Computed values

When O4Te2Ti5Tl in P4/mmm is calculated with DFT (r2SCAN), the bulk modulus is 79 GPa. We ran DFT (r2SCAN) on the (2-1-12) surface plane of C9U4Zr5 in P-31m and found that its γ_surf is 2.03 J m⁻². We ran r2SCAN with independent particles and HSE06's gap, where absorption reaches 1 per μm on Al3Ba4FN2O17SiSr4Y4 in Cm (gap: HSE06, wavelength: 589, thickness: 500) (remark: 0.74 eV above the gap) and found that its absorption onset (α = 1 μm⁻¹) is 4.60 eV. We ran HSE06+D3 on FO5PW in P-1 and found that its E_f is -2.24 eV per atom. When Ga2O3 in P-3m1 is calculated with DFT (r2SCAN), the r2SCAN high-frequency relative permittivity is 3.85. Experimentally, Ga2O3 (C2/m) has an electronic permittivity of 3.61. We ran DFT (r2SCAN) on Ba2InPaO6 in R-3 and found that its V/N is 16.0 Å³ per atom. When the (0001) surface plane of Au5C3Ti4 in P-3m1 is calculated with DFT (r2SCAN), the γ_surf is 0.97 J m⁻². We ran DFT (r2SCAN) on the (010) surface plane of LaNiTh2 in Pnma (remark: on (010), next to Th) and found that its r2SCAN activation energy for CH4 dissociation from the gas phase is 0.70 eV, its ΔE‡_diss(CH4*, r²SCAN) is 0.80 eV and its CH4 dissociation TS energy (r2SCAN) is 0.70 eV. When CGeMn3 in Pm-3m is calculated with DFT (r2SCAN), the bulk modulus is 100 GPa. When InS2Tl in C2/c is calculated with r2SCAN+rVV10, the magnetic moment per atom is 0.00 μB per atom. When GeSi3 in P-4m2 is calculated with DFT (r2SCAN), the bulk modulus is 91 GPa. When the (130) surface of TaNb4S4 in I4/m is calculated with DFT (r2SCAN), the E_vac − EF is 3.96 eV. We ran HSEsol on Cu16GeSSe24Sn7Te7Zn8 in Cm and found that its magnetic moment per atom is 0.00 μB per atom. When CsSc2W6Si6N18 in C2/m is calculated with DFT (r2SCAN), the shear modulus G is 44 GPa and the tensile modulus is 112 GPa. When AgInSSe in I212121 is calculated with r2SCANh, the V/N is 26.1 Å³ per atom. We ran hybrid DFT (HSE06) on Rb3Ca2F7 in I4/mmm and found that its theoretical direct gap Eg^dir is 8.38 eV. We ran r2SCAN, against HSE06's band edges on a H interstitial in AlGa3O6 in Cm and found that its position of the defect's donor level below E_CBM is 0.42 eV, its acceptor level position above Ev is 4.19 eV, its depth of the defect's deepest level from the nearer band edge is 0.42 eV and its formation energy of interstitial H⁺ with the Fermi level at the valence band maximum (H2 gas reference) is -2.02 eV. We ran RPBE on the (0001) surface plane of C8In5Ti12 in P-6m2 (remark: on (0001), next to In) and found that its activation barrier Ea for dissociating gaseous H2O on the surface, calculated with the RPBE functional is 1.36 eV, its RPBE transition-state energy for H2O dissociation is 1.36 eV and its final-state energy EFS for H2O dissociation (adjacent fragments, RPBE) is 0.74 eV. When Al2Bi2O3Sr3 in R32 is calculated with hybrid DFT (HSE06), the theoretical band gap is 1.95 eV. We ran DFT (r2SCAN) on AsDy15O24 in R3 and found that its ρ is 8.09 g/cc and its signed distance to the hull of all other phases (positive above) is 44 meV per atom. When NbSi4Ta in F222 is calculated with r2SCAN+rVV10, the ρ is 7.36 g/cc, the signed distance to the hull of all other phases (positive above) is 30 meV per atom, the atomisation energy per atom is 6.22 eV per atom and the Fermi-level density of states is 0.25 per eV per atom. When Al4GeO8 in F-43m is calculated with DFT (r2SCAN), the magnetic moment per atom is 0.00 μB per atom. When O7Si4Te in P-3 is calculated with DFT (r2SCAN), the V/N is 20.4 Å³ per atom. When YAlN2 in I-42d is calculated with DFT (r2SCAN), the magnetic moment per atom is 0.00 μB per atom.